Relaxed structures from a DFT study of Ge on Si's site near the interface of pseudomorphic Si0.5Ge0.5 on Si(001)

They can include metastable forms and reference structures, such as a clean host or a free molecule. Learned potentials proposed many of the starting structures, and made any amorphous part.

A periodic cell (Ge61Si179), relaxed in r2SCAN:
240
Lattice="12.174 0 0 0 12.174 0 0 0 33.1968" pbc="T T T"
Ge 7.907 0.598 0.702
Si 11.587 1.821 0.686
Si 3.042 3.026 0.741
Si 6.672 4.269 0.683
Ge 10.342 5.475 0.678
Ge 1.831 6.674 0.726
Si 5.463 7.968 0.699
Ge 9.114 9.165 0.712
Ge 0.625 10.314 0.711
Si 4.265 11.575 0.736
Ge 0.022 0.024 2.12
Si 3.651 1.211 2.12
Ge 7.248 2.456 2.117
Ge 10.994 3.631 2.109
Si 2.412 4.82 2.12
Ge 6.072 6.112 2.062
Ge 9.783 7.32 2.138
Si 1.225 8.5 2.133
Si 4.89 9.766 2.105
Si 8.478 10.964 2.134
Si 1.861 0.617 3.521
Si 5.443 1.795 3.524
Ge 9.125 3.045 3.527
Si 0.624 4.261 3.527
Ge 4.228 5.479 3.506
Ge 7.897 6.732 3.533
Si 11.633 7.883 3.525
Ge 3.054 9.152 3.515
Si 6.68 10.365 3.517
Ge 10.316 11.559 3.514
Si 6.078 0.001 4.905
Ge 1.221 2.43 4.946
Ge 4.86 3.622 4.946
Si 0.021 6.068 4.893
Si 3.645 7.308 4.906
Si 7.284 8.565 4.901
Ge 10.99 9.704 4.911
Si 2.464 11.007 4.909
Ge 9.722 1.214 4.994
Ge 8.495 4.875 4.968
Si 7.848 0.619 6.33
Ge 10.391 5.48 6.349
Ge 1.842 6.663 6.314
Ge 5.472 7.906 6.292
Ge 9.119 9.093 6.324
Ge 0.643 10.421 6.335
Si 4.264 11.599 6.28
Si 11.573 1.818 6.375
Si 3.035 3.058 6.365
Si 6.684 4.222 6.355
Ge 3.656 1.218 7.744
Si 7.261 2.417 7.717
Si 10.989 3.628 7.725
Si 2.461 4.853 7.747
Ge 1.202 8.527 7.736
Ge 4.851 9.78 7.7
Ge 8.548 10.99 7.723
Si 0.006 0.041 7.783
Ge 6.081 6.054 7.752
Si 9.718 7.282 7.757
Si 5.483 1.866 9.144
Ge 9.127 3.019 9.076
Si 4.245 5.445 9.147
Si 7.92 6.695 9.121
Ge 6.699 10.37 9.147
Si 10.379 11.551 9.138
Si 1.819 0.622 9.157
Ge 0.627 4.241 9.154
Ge 11.526 7.906 9.176
Ge 3.034 9.154 9.176
Ge 9.735 1.185 10.545
Si 4.834 3.643 10.532
Ge 8.514 4.873 10.513
Si 10.916 9.755 10.548
Si 2.403 11.001 10.532
Ge 6.107 0.064 10.571
Si 1.264 2.418 10.566
Si 0.035 6.08 10.556
Ge 3.661 7.265 10.575
Ge 7.313 8.499 10.559
Ge 6.667 4.223 11.948
Ge 10.371 5.495 11.938
Ge 0.586 10.368 11.929
Ge 4.215 11.605 11.946
Si 7.934 0.621 12.001
Ge 11.601 1.809 11.961
Si 3.052 3.049 11.952
Si 1.823 6.639 11.958
Si 5.491 7.886 11.96
Si 9.124 9.185 11.951
Si 3.648 1.26 13.347
Ge 1.22 8.486 13.329
Ge 4.886 9.728 13.331
Si 8.559 10.982 13.348
Si 7.332 2.425 13.369
Ge 10.96 3.658 13.399
Si 2.434 4.849 13.354
Ge 6.059 6.08 13.402
Ge 9.692 7.343 13.355
Si 12.157 12.156 13.376
Ge 1.825 0.62 14.731
Si 10.356 11.56 14.748
Ge 5.482 1.833 14.768
Si 9.102 3.068 14.766
Si 0.637 4.276 14.752
Si 4.214 5.452 14.781
Si 7.908 6.668 14.78
Ge 11.545 7.948 14.789
Ge 3.063 9.079 14.782
Ge 6.733 10.381 14.758
Ge 9.727 1.225 16.146
Si 6.084 0.005 16.185
Ge 1.22 2.468 16.183
Si 4.865 3.673 16.168
Si 8.515 4.868 16.157
Ge 0.01 6.071 16.183
Si 3.652 7.248 16.182
Ge 7.314 8.498 16.181
Si 10.947 9.786 16.174
Ge 2.438 10.955 16.185
Si 7.893 0.609 17.55
Si 6.692 4.272 17.528
Si 10.321 5.46 17.55
Si 11.555 1.835 17.566
Si 3.077 3.058 17.563
Si 1.845 6.698 17.573
Si 5.452 7.89 17.551
Si 9.159 9.141 17.555
Si 0.581 10.357 17.561
Si 4.282 11.574 17.56
Si -0.001 0.011 18.921
Si 3.664 1.224 18.919
Si 7.298 2.445 18.903
Si 10.943 3.653 18.924
Si 2.444 4.87 18.929
Si 6.087 6.083 18.917
Si 9.744 7.302 18.908
Si 1.206 8.527 18.914
Si 4.841 9.724 18.895
Si 8.542 10.968 18.899
Si 1.83 0.618 20.274
Si 5.481 1.843 20.281
Si 9.12 3.041 20.279
Si 0.606 4.262 20.275
Si 4.265 5.483 20.288
Si 7.917 6.692 20.272
Si 11.564 7.905 20.278
Si 3.029 9.139 20.276
Ge 6.694 10.34 20.279
Si 10.349 11.573 20.279
Si 9.732 1.219 21.642
Si 1.214 2.438 21.638
Si 4.87 3.661 21.649
Si 8.521 4.869 21.638
Si 0.002 6.086 21.642
Si 3.651 7.314 21.637
Si 10.953 9.738 21.633
Si 2.432 10.966 21.638
Si 6.078 0.028 21.655
Si 7.314 8.493 21.662
Si 7.911 0.613 23.009
Si 11.561 1.83 22.999
Si 3.039 3.049 23.001
Si 6.697 4.266 23.006
Si 10.348 5.479 23
Si 1.827 6.7 23
Si 5.475 7.911 23.007
Si 9.136 9.127 23.007
Si 0.604 10.352 22.996
Si 4.255 11.575 23.003
Si 12.168 0.003 24.36
Si 3.646 1.224 24.364
Si 7.306 2.44 24.367
Si 10.955 3.655 24.363
Si 2.433 4.874 24.363
Si 6.084 6.088 24.369
Si 9.743 7.303 24.367
Si 1.214 8.527 24.359
Si 4.869 9.745 24.359
Si 8.519 10.956 24.363
Si 1.82 0.616 25.722
Si 5.476 1.83 25.721
Si 9.132 3.047 25.727
Si 0.607 4.268 25.723
Si 4.258 5.477 25.726
Si 7.914 6.697 25.725
Si 11.567 7.917 25.727
Si 3.042 9.136 25.717
Si 6.693 10.349 25.723
Si 10.344 11.568 25.724
Si 6.084 0.003 27.08
Si 9.738 1.22 27.088
Si 1.215 2.443 27.084
Si 4.869 3.652 27.087
Si 8.521 4.871 27.088
Si -0.001 6.093 27.089
Si 3.647 7.308 27.078
Si 7.302 8.523 27.084
Si 10.953 9.744 27.086
Si 2.433 10.963 27.077
Si 7.907 0.611 28.443
Si 11.567 1.831 28.446
Si 3.043 3.048 28.445
Si 6.695 4.259 28.448
Si 10.346 5.481 28.448
Si 1.826 6.704 28.447
Si 5.473 7.91 28.438
Si 9.125 9.136 28.447
Si 0.61 10.356 28.439
Si 4.257 11.569 28.439
Si 0.01 0.007 29.805
Si 3.649 1.22 29.803
Si 7.298 2.431 29.812
Si 10.958 3.654 29.809
Si 2.439 4.877 29.806
Si 6.078 6.085 29.803
Si 9.729 7.307 29.806
Si 1.217 8.535 29.803
Si 4.866 9.738 29.792
Si 8.517 10.964 29.808
Si 1.835 0.608 31.177
Si 5.464 1.83 31.173
Si 9.13 3.04 31.165
Si 0.619 4.258 31.164
Si 4.259 5.482 31.177
Si 7.897 6.699 31.165
Si 11.56 7.922 31.153
Si 3.048 9.136 31.163
Si 6.682 10.351 31.158
Si 10.354 11.576 31.155
Si 9.765 1.223 32.526
Si 1.235 2.437 32.54
Si 4.846 3.65 32.545
Si 8.485 4.858 32.512
Si 0.005 6.094 32.495
Si 3.667 7.321 32.529
Si 7.277 8.526 32.52
Si 10.954 9.749 32.506
Si 2.471 10.96 32.536
Si 6.055 12.167 32.522

A periodic cell (Ge61Si179, charge +1, net moment 1 μB), relaxed in r2SCAN:
240
Lattice="12.174 0 0 0 12.174 0 0 0 33.1968" pbc="T T T"
Ge 7.906 0.601 0.697
Si 11.587 1.825 0.682
Si 3.042 3.03 0.738
Si 6.671 4.272 0.679
Ge 10.342 5.478 0.673
Ge 1.83 6.678 0.722
Si 5.461 7.971 0.695
Ge 9.113 9.168 0.708
Ge 0.623 10.318 0.706
Si 4.263 11.578 0.733
Ge 0.02 0.029 2.117
Si 3.648 1.215 2.118
Ge 7.245 2.46 2.115
Ge 10.992 3.637 2.106
Si 2.41 4.826 2.118
Ge 6.069 6.116 2.059
Ge 9.78 7.325 2.135
Si 1.222 8.505 2.13
Si 4.887 9.769 2.103
Si 8.475 10.969 2.132
Si 1.859 0.619 3.517
Si 5.442 1.797 3.52
Ge 9.125 3.046 3.522
Si 0.624 4.264 3.524
Ge 4.228 5.481 3.503
Ge 7.897 6.733 3.528
Si 11.631 7.885 3.52
Ge 3.053 9.154 3.511
Si 6.678 10.367 3.513
Ge 10.315 11.563 3.508
Si 6.076 0.004 4.904
Ge 1.219 2.434 4.945
Ge 4.858 3.626 4.945
Si 0.019 6.073 4.892
Si 3.642 7.312 4.904
Si 7.28 8.569 4.9
Ge 10.986 9.709 4.908
Si 2.461 11.01 4.908
Ge 9.72 1.219 4.994
Ge 8.492 4.879 4.967
Si 7.848 0.62 6.326
Ge 10.392 5.48 6.346
Ge 1.843 6.664 6.312
Ge 5.471 7.907 6.289
Ge 9.119 9.093 6.32
Ge 0.641 10.42 6.331
Si 4.262 11.6 6.277
Si 11.574 1.819 6.372
Si 3.035 3.058 6.362
Si 6.684 4.223 6.351
Ge 3.654 1.22 7.745
Si 7.261 2.421 7.719
Si 10.989 3.631 7.727
Si 2.461 4.855 7.748
Ge 1.2 8.529 7.737
Ge 4.847 9.783 7.701
Ge 8.544 10.993 7.724
Si 0.004 0.042 7.783
Ge 6.079 6.058 7.752
Si 9.716 7.285 7.757
Si 5.484 1.864 9.143
Ge 9.129 3.018 9.075
Si 4.247 5.444 9.147
Si 7.921 6.694 9.12
Ge 6.698 10.367 9.145
Si 10.379 11.55 9.136
Si 1.818 0.62 9.155
Ge 0.629 4.24 9.154
Ge 11.527 7.904 9.176
Ge 3.034 9.152 9.176
Ge 9.735 1.187 10.549
Si 4.835 3.643 10.535
Ge 8.515 4.874 10.518
Si 2.401 11.001 10.534
Ge 6.104 0.063 10.574
Si 1.264 2.418 10.569
Si 0.035 6.081 10.559
Ge 3.661 7.266 10.578
Ge 7.312 8.499 10.562
Si 10.914 9.757 10.551
Ge 6.67 4.22 11.95
Ge 10.375 5.491 11.94
Ge 0.587 10.364 11.93
Ge 4.216 11.601 11.947
Si 7.935 0.617 12.001
Ge 11.604 1.805 11.962
Si 3.054 3.046 11.953
Si 1.826 6.637 11.96
Si 5.493 7.882 11.963
Si 9.126 9.181 11.952
Ge 1.22 8.485 13.333
Ge 4.886 9.726 13.336
Si 3.648 1.258 13.351
Si 7.333 2.423 13.373
Ge 10.961 3.656 13.404
Si 2.436 4.847 13.358
Ge 6.061 6.079 13.407
Ge 9.694 7.341 13.36
Si 8.558 10.98 13.352
Si 12.156 12.154 13.381
Ge 1.827 0.616 14.734
Ge 5.484 1.829 14.769
Si 9.104 3.063 14.768
Si 0.64 4.27 14.754
Si 4.217 5.448 14.784
Si 7.911 6.664 14.783
Ge 11.548 7.943 14.793
Ge 3.065 9.076 14.785
Ge 6.735 10.376 14.762
Si 10.357 11.556 14.75
Ge 9.728 1.221 16.15
Si 6.085 0.002 16.188
Ge 1.222 2.465 16.187
Si 4.867 3.67 16.171
Si 8.517 4.864 16.16
Ge 0.011 6.067 16.186
Si 3.654 7.246 16.186
Ge 7.315 8.495 16.185
Si 10.947 9.782 16.177
Ge 2.438 10.952 16.19
Si 6.694 4.268 17.531
Si 7.895 0.604 17.552
Si 11.557 1.831 17.568
Si 3.081 3.054 17.565
Si 10.323 5.456 17.552
Si 1.848 6.694 17.576
Si 5.455 7.886 17.554
Si 9.161 9.137 17.558
Si 0.583 10.352 17.563
Si 4.285 11.57 17.563
Si 0 0.008 18.923
Si 3.665 1.22 18.922
Si 7.299 2.441 18.905
Si 10.945 3.649 18.926
Si 2.445 4.867 18.931
Si 6.088 6.079 18.919
Si 9.746 7.299 18.911
Si 1.207 8.523 18.917
Si 4.842 9.72 18.898
Si 8.542 10.964 18.901
Si 1.832 0.615 20.276
Si 5.483 1.84 20.283
Si 9.122 3.038 20.281
Si 0.608 4.259 20.277
Si 4.267 5.48 20.289
Si 7.919 6.689 20.274
Si 11.565 7.902 20.28
Si 3.031 9.135 20.277
Ge 6.695 10.338 20.282
Si 10.351 11.57 20.281
Si 9.732 1.216 21.643
Si 1.215 2.436 21.639
Si 4.87 3.659 21.65
Si 8.522 4.866 21.64
Si 0.003 6.083 21.643
Si 3.652 7.311 21.639
Si 10.954 9.735 21.635
Si 2.433 10.963 21.639
Si 6.079 0.026 21.657
Si 7.315 8.49 21.663
Si 7.913 0.612 23.01
Si 11.563 1.828 23
Si 3.041 3.047 23.002
Si 6.699 4.265 23.006
Si 10.349 5.477 23.001
Si 1.829 6.699 23.001
Si 5.476 7.91 23.008
Si 9.137 9.127 23.008
Si 0.605 10.351 22.997
Si 4.256 11.573 23.005
Si 12.168 0.002 24.36
Si 3.646 1.223 24.364
Si 7.306 2.439 24.367
Si 10.956 3.654 24.363
Si 2.434 4.873 24.363
Si 6.084 6.087 24.369
Si 9.743 7.302 24.367
Si 1.214 8.526 24.359
Si 4.869 9.744 24.359
Si 8.519 10.955 24.364
Si 1.82 0.616 25.722
Si 5.476 1.83 25.721
Si 9.132 3.047 25.727
Si 0.607 4.269 25.723
Si 4.259 5.478 25.726
Si 7.914 6.698 25.725
Si 11.567 7.917 25.727
Si 3.042 9.136 25.717
Si 6.693 10.349 25.723
Si 10.345 11.569 25.724
Si 6.083 0.003 27.08
Si 9.737 1.221 27.087
Si 1.214 2.444 27.083
Si 4.868 3.653 27.085
Si 8.521 4.871 27.087
Si 12.173 6.093 27.088
Si 3.647 7.309 27.078
Si 7.301 8.524 27.083
Si 10.952 9.745 27.085
Si 2.432 10.963 27.076
Si 7.907 0.613 28.442
Si 11.567 1.833 28.445
Si 3.043 3.05 28.444
Si 6.695 4.261 28.447
Si 10.346 5.483 28.447
Si 1.826 6.705 28.446
Si 5.473 7.912 28.437
Si 9.124 9.138 28.446
Si 0.61 10.358 28.438
Si 4.257 11.571 28.438
Si 0.009 0.01 29.803
Si 3.647 1.223 29.802
Si 7.296 2.433 29.81
Si 10.957 3.657 29.807
Si 2.438 4.88 29.803
Si 6.077 6.087 29.801
Si 9.727 7.309 29.804
Si 1.215 8.537 29.801
Si 4.864 9.74 29.79
Si 8.515 10.967 29.806
Si 1.835 0.612 31.175
Si 5.464 1.833 31.171
Si 9.129 3.043 31.162
Si 0.619 4.261 31.161
Si 4.259 5.485 31.175
Si 7.897 6.702 31.162
Si 11.559 7.925 31.151
Si 3.047 9.14 31.161
Si 6.682 10.355 31.156
Si 10.353 11.579 31.153
Si 9.763 1.228 32.524
Si 1.234 2.442 32.537
Si 4.843 3.654 32.543
Si 8.482 4.861 32.509
Si 0.003 6.098 32.492
Si 3.664 7.325 32.526
Si 7.274 8.53 32.517
Si 10.951 9.754 32.503
Si 2.469 10.964 32.533
Si 6.052 12.171 32.52

A periodic cell (Ge61Si179, charge +2), relaxed in r2SCAN:
240
Lattice="12.174 0 0 0 12.174 0 0 0 33.1968" pbc="T T T"
Ge 7.906 0.601 0.694
Si 11.587 1.826 0.678
Si 3.042 3.03 0.736
Si 6.671 4.271 0.676
Ge 10.342 5.477 0.669
Ge 1.83 6.678 0.719
Si 5.46 7.971 0.692
Ge 9.112 9.168 0.704
Ge 0.623 10.318 0.702
Si 4.263 11.579 0.73
Ge 0.019 0.032 2.115
Si 3.647 1.217 2.116
Ge 7.243 2.461 2.114
Ge 10.992 3.64 2.105
Si 2.408 4.829 2.115
Ge 6.067 6.118 2.057
Ge 9.778 7.327 2.133
Si 1.22 8.508 2.127
Si 4.885 9.77 2.101
Si 8.472 10.97 2.131
Si 1.859 0.62 3.513
Si 5.442 1.797 3.518
Ge 9.126 3.046 3.517
Si 0.626 4.265 3.522
Ge 4.229 5.482 3.501
Ge 7.897 6.732 3.525
Si 11.631 7.886 3.516
Ge 3.052 9.154 3.508
Si 6.677 10.368 3.511
Ge 10.315 11.564 3.503
Si 6.074 0.007 4.904
Ge 1.218 2.437 4.944
Ge 4.857 3.629 4.945
Si 0.018 6.077 4.892
Si 3.64 7.315 4.904
Si 7.278 8.571 4.9
Ge 10.983 9.712 4.906
Si 2.459 11.012 4.907
Ge 9.719 1.223 4.994
Ge 8.491 4.881 4.967
Si 7.849 0.621 6.324
Si 6.684 4.224 6.35
Ge 10.393 5.48 6.344
Ge 1.844 6.664 6.311
Ge 5.471 7.907 6.287
Ge 9.119 9.093 6.317
Ge 0.64 10.42 6.328
Si 4.262 11.601 6.274
Si 11.575 1.819 6.369
Si 3.035 3.059 6.36
Ge 3.654 1.223 7.746
Si 7.261 2.424 7.722
Si 10.989 3.634 7.729
Si 2.46 4.857 7.749
Ge 1.199 8.532 7.737
Ge 4.845 9.786 7.702
Ge 8.543 10.996 7.725
Si 0.003 0.044 7.783
Ge 6.078 6.061 7.753
Si 9.715 7.288 7.757
Si 5.485 1.864 9.142
Ge 9.131 3.019 9.076
Si 4.249 5.444 9.146
Si 7.922 6.693 9.119
Ge 6.698 10.366 9.144
Si 10.38 11.55 9.134
Si 1.819 0.621 9.153
Ge 0.631 4.241 9.154
Ge 11.529 7.905 9.175
Ge 3.035 9.152 9.175
Si 4.836 3.645 10.538
Ge 8.516 4.877 10.522
Si 2.4 11.003 10.536
Ge 6.103 0.064 10.576
Ge 9.734 1.189 10.552
Si 1.264 2.42 10.571
Si 0.036 6.084 10.562
Ge 3.662 7.268 10.58
Ge 7.311 8.501 10.565
Si 10.912 9.76 10.553
Ge 10.379 5.49 11.942
Ge 0.588 10.364 11.93
Ge 4.217 11.599 11.947
Si 7.936 0.615 12.001
Ge 11.606 1.804 11.962
Si 3.056 3.045 11.953
Ge 6.672 4.22 11.951
Si 1.828 6.637 11.961
Si 5.495 7.881 11.964
Si 9.128 9.179 11.953
Ge 1.22 8.487 13.337
Ge 4.885 9.727 13.34
Si 3.648 1.259 13.354
Si 7.333 2.424 13.375
Ge 10.961 3.656 13.408
Si 2.436 4.848 13.361
Ge 6.061 6.08 13.411
Ge 9.694 7.342 13.364
Si 8.558 10.98 13.355
Si 12.156 12.155 13.385
Ge 1.829 0.614 14.735
Ge 5.486 1.827 14.771
Si 9.106 3.061 14.77
Si 0.643 4.268 14.755
Si 4.219 5.447 14.786
Si 7.913 6.662 14.786
Ge 11.551 7.941 14.795
Ge 3.067 9.074 14.788
Ge 6.737 10.375 14.764
Si 10.358 11.554 14.753
Si 6.084 0.002 16.191
Ge 9.728 1.221 16.153
Ge 1.222 2.464 16.191
Si 4.868 3.669 16.174
Si 8.518 4.863 16.163
Ge 0.011 6.065 16.19
Si 3.655 7.246 16.19
Ge 7.315 8.495 16.189
Si 10.946 9.781 16.18
Ge 2.438 10.952 16.193
Si 6.696 4.266 17.533
Si 7.897 0.603 17.554
Si 11.559 1.828 17.57
Si 3.083 3.051 17.567
Si 10.325 5.454 17.555
Si 1.85 6.691 17.578
Si 5.457 7.885 17.557
Si 9.163 9.135 17.561
Si 0.585 10.349 17.565
Si 4.287 11.567 17.565
Si -0.001 0.006 18.925
Si 3.665 1.219 18.924
Si 7.299 2.44 18.907
Si 10.945 3.648 18.929
Si 2.445 4.865 18.933
Si 6.089 6.078 18.921
Si 9.746 7.297 18.913
Si 1.206 8.521 18.919
Si 4.842 9.72 18.9
Si 8.542 10.963 18.903
Si 1.833 0.613 20.277
Si 5.485 1.838 20.285
Si 9.123 3.036 20.282
Si 0.61 4.257 20.279
Si 4.269 5.478 20.291
Si 7.921 6.687 20.276
Si 11.567 7.9 20.282
Si 3.033 9.133 20.279
Ge 6.697 10.337 20.284
Si 10.352 11.568 20.283
Si 9.732 1.214 21.644
Si 1.215 2.434 21.64
Si 8.522 4.865 21.64
Si 0.003 6.081 21.644
Si 3.652 7.31 21.64
Si 10.953 9.734 21.636
Si 2.432 10.961 21.64
Si 6.078 0.025 21.658
Si 4.87 3.657 21.65
Si 7.315 8.489 21.664
Si 7.913 0.61 23.011
Si 11.563 1.827 23
Si 3.042 3.045 23.003
Si 6.7 4.263 23.007
Si 10.35 5.476 23.002
Si 1.83 6.697 23.002
Si 5.477 7.908 23.009
Si 9.138 9.126 23.009
Si 0.606 10.35 22.998
Si 4.257 11.572 23.005
Si 12.167 0.001 24.36
Si 3.645 1.222 24.365
Si 7.305 2.438 24.367
Si 10.954 3.653 24.363
Si 2.433 4.872 24.363
Si 6.083 6.085 24.369
Si 9.743 7.301 24.367
Si 1.213 8.525 24.359
Si 4.868 9.742 24.359
Si 8.518 10.954 24.363
Si 1.821 0.615 25.722
Si 5.477 1.829 25.721
Si 9.133 3.047 25.727
Si 0.608 4.268 25.722
Si 4.259 5.476 25.726
Si 7.915 6.697 25.725
Si 11.567 7.917 25.727
Si 3.042 9.135 25.717
Si 6.694 10.348 25.723
Si 10.345 11.568 25.724
Si 6.082 0.003 27.078
Si 9.736 1.221 27.086
Si 1.213 2.443 27.081
Si 4.867 3.652 27.084
Si 8.519 4.871 27.086
Si 12.171 6.093 27.086
Si 3.645 7.308 27.076
Si 7.3 8.523 27.082
Si 10.951 9.744 27.084
Si 2.431 10.963 27.075
Si 7.906 0.613 28.441
Si 11.567 1.833 28.443
Si 3.043 3.05 28.442
Si 6.695 4.261 28.445
Si 10.346 5.483 28.445
Si 1.826 6.705 28.444
Si 5.473 7.912 28.436
Si 9.124 9.137 28.444
Si 0.609 10.358 28.437
Si 4.257 11.571 28.437
Si 0.008 0.01 29.802
Si 3.646 1.223 29.8
Si 7.294 2.434 29.808
Si 10.956 3.658 29.805
Si 2.436 4.88 29.801
Si 6.075 6.088 29.799
Si 9.726 7.309 29.802
Si 1.214 8.537 29.799
Si 4.863 9.741 29.789
Si 8.513 10.967 29.804
Si 11.559 7.925 31.148
Si 1.835 0.612 31.172
Si 5.464 1.834 31.169
Si 9.129 3.043 31.159
Si 0.619 4.261 31.159
Si 4.258 5.485 31.172
Si 7.897 6.702 31.16
Si 3.046 9.139 31.158
Si 6.681 10.355 31.154
Si 10.353 11.58 31.15
Si 9.761 1.23 32.522
Si 1.233 2.444 32.535
Si 4.841 3.655 32.54
Si 8.48 4.863 32.507
Si 0.001 6.1 32.489
Si 3.663 7.325 32.523
Si 7.271 8.53 32.514
Si 10.949 9.755 32.501
Si 2.467 10.965 32.531
Si 6.05 12.172 32.518
